Simulation summary

[r2SCAN] Ni5Si in P-62m, (10-10)-oriented surface, 14.7 Å film: density of states within about 0.2 eV of the Fermi level = 1.473 states/eV per atom
[mTASK] CsClF6 in R-3, neutral Li interstitial, 24-atom cell: net spin moment of the cell = 1 μB, largest spin moment on one atom = 0.463 μB
[PBEsol+D3] SnGe4Si in Cm, (010) surface, 8.2 Å film, hydrogen-capped (remark: doubtful: it includes the strain energy of another functional's geometry): surface energy relative to the bulk and H2 molecules = 0.313 J/m²
[LDA] AgAl3Ge2La3 in P-62m, (10-10)-oriented surface, 6.3 Å film: density of states within about 0.2 eV of the Fermi level = 0.406 states/eV per atom
[SevenNet-l3i5 (machine-learned potential)] anti-ThCr2Si2-type BiLa2O2, fluorine replacing oxygen, 1 in 10: substitution energy = -0.48 eV
[HSE06] CoFe3Mn in Imm2, (100)-oriented surface, 3.6 Å film (remark: doubtful: it includes the strain energy of another functional's geometry): surface energy = 1.31 J/m²
[HSEsol] AgAuBaMg2 in I4mm, (100)-oriented surface, 6.7 Å film: work function = 3.26 eV
[HISS] GaAl3P2As2 in P3m1, (11-20) surface, 9.8 Å film: ionization energy = 6.13 eV
[r2SCAN] HoNi2B2C in I4/mmm: formation energy = -0.52 eV per atom
[SOGGA] Al12MoTiW2 in Pmm2, neutral oxygen interstitial, 32-atom cell: density of states within about 0.4 eV of the Fermi level = 0.352 states/eV per atom
[r2SCAN] Fe3Ga2 in R-3m, (10-11)-oriented surface, 6.7 Å film: work function = 4.37 eV
[r2SCAN] Ba4LiO12Ta3 in Im-3m, neutral tantalum vacancy, 40-atom cell: net spin moment of the cell = 5 μB, largest spin moment on one atom = 0.976 μB
[r2SCAN] CHf2NZr2 in Cmmm, selenium replacing nitrogen, 1 in 4 (remark: doubtful): substitution energy = 2.96 eV
[r2SCAN] TaSi2C3 in Cm: density of states within about 0.4 eV of the Fermi level = 0.250 states/eV per atom
[MS1] GeBiSbTe4 in Pm (remark: doubtful: the gap is so narrow that the bands may be inverted): hole mass (harmonic mean over directions) = 0.338 m_e
[SevenNet-l3i5+D3(BJ) (machine-learned potential)] RbGeO6I in P312, neutral He interstitial, 27-atom cell, from the pure elements: formation energy = 0.16 eV
[r2SCAN+SOC] As2BIn2P in Imm2, neutral boron vacancy, 30-atom cell: density of states within about 0.4 eV of the Fermi level = 0.305 states/eV per atom
[LDA] Ga7As5Sb2 in Imm2, neutral Sb-on-As antisite (site 3 of 3), 28-atom cell, from the pure elements (remark: doubtful: it includes the strain energy of another functional's geometry): formation energy = 0.33 eV
[HSE06] Cr3Si-type Mo3Sn, hafnium replacing molybdenum, 1 in 24: substitution energy = -0.69 eV
[rVV10] Pt4Se10Sn in P-3m1, neutral platinum self-interstitial, 45-atom cell, from the pure elements: formation energy = 1.33 eV
[r2SCAN+SOC] Ag3Zr4 in I4/mmm, (100)-oriented surface, 8.4 Å film (remark: doubtful: it includes the strain energy of another functional's geometry): surface energy = 1.78 J/m²
[MACE-MPA-0 (machine-learned potential)] Au4Ga2Y3 in C2/m: formation energy = -0.82 eV per atom
[r2SCAN+rVV10+SOC] Pb5CdS6 in P-3m1, (10-10) surface, 7.1 Å film (remark: doubtful: it includes the strain energy of another functional's geometry): surface energy = 0.51 J/m²
[PBEsol] ordered In0.875Al0.125As in I-4m2, neutral arsenic-on-indium antisite defect (site 3 of 3), 32-atom cell, from the pure elements: formation energy = 1.56 eV